Calculated properties

* bond scission of adsorbed CH2C(C)CH that gives CH2C(C)C* and H* on ruthenium (10-15): r²SCAN+rVV10//rev-vdW-DF2 (remark: not checked against measurements) surface reaction energy ΔE, each adsorbate in its own cell -0.21 eV
* bond scission of adsorbed H2O2 that gives OOH* and H* on rhodium (111): harmonic transition-state theory on RPBE//rev-vdW-DF2 (remark: only an estimate, as no saddle converged; further bonds break past the saddle) log10 of the forward rate constant in s⁻¹ at 200 °C 6.5, log10 of the forward rate constant in s⁻¹ at 300 °C 7.4, log10 of the forward rate constant in s⁻¹ at 400 °C 8.1, log₁₀ of the surface reaction probability per collision from the gas phase at 300 °C -7.6
* atomic C adsorbed on Si-terminated MnP-type RhSi(011) (axes b < a < c): rev-vdW-DF2 (remark: this method missed its lab check) energy of formation from CH4(g) and H2(g) 2.91 eV
* Si(100)-(2×1), with one OH and one H on each dimer, and every OH on the same side of the row, reaction O-H* + Hf(NEtMe)4 → O-Hf(NEtMe)3* + HNEtMe (first ligand exchange), 1.18 nm² cell: HSE06-D3(BJ)//r²SCAN+rVV10 (remark: not checked against measurements) reaction energy from separated reactants to separated products -1.78 eV, best-site reaction energy including product desorption, from separated reactants to separated products (best of the sites found) -1.88 eV, energy of the adsorbed products relative to the separated reactants, before desorption -2.36 eV, ΔE_des of the gaseous product 0.58 eV
* amorphous SiO2 with 4.1 Si-CH3 groups/nm², O atom (bonded to C and Hf; one of 3 alike) of intact adsorbed Hf(OMe)4, θ = 0.69 nm⁻²: PBEsol ΔSCF on r²SCAN+rVV10 geometries (remark: not checked against measurements; one small patch, and a learned potential made the glass) O 1s binding energy shift relative to O bonded to C and Hf in gas-phase Hf(OMe)4 -0.46 eV
* amorphous-phase InGaZnO4, Ga atom (neighbours O at 1.82, 1.83, 1.87 and 1.89 Å; nearest metal Ga at 2.97 Å), defect-free, melt-quenched sample 4: DFT-r2SCAN (remark: not checked against measurements; a learned potential made the glass) Ga 1s BE shift (initial state only) vs. mean Ga BE of the defect-free film -0.10 eV
* amorphous oxide of In and Ga in the atomic ratio 2:1, In atom (neighbours O at 2.12, 2.13, 2.18, 2.22 and 2.28 Å; H at 1.95 Å; nearest metal Ga at 2.95 Å; 1.95 Å from the defect) at an O vacancy holding two H (charge 0; as two H on metals; the missing O was bonded to 4 In; nearest metals In at 2.1 Å, In at 2.2 Å, In at 2.6 Å, In at 2.6 Å and In at 3.5 Å): HSE06 on r²SCAN geometries (remark: such values missed their lab check, which had only other elements; a learned potential made the glass) ¹¹⁵In nuclear quadrupole coupling constant (C_Q) 230 MHz, quadrupolar asymmetry parameter η_Q 0.73
* V-doped 2H-MoS2 (P63/mmc) with 4.17% of Mo sites substituted (7.7×10²⁰ cm⁻³), non-SOC calculation, bulk layered phase, ordered array of charge-neutral dopants, undoped lattice constants from r2SCAN+rVV10: r²SCAN on r²SCAN+rVV10 geometries (remark: not checked against measurements) M_rms·V_cell for dopant scattering of holes (q = 0.66 Å⁻¹, states 0.62 eV from E_v) 77 eV Å³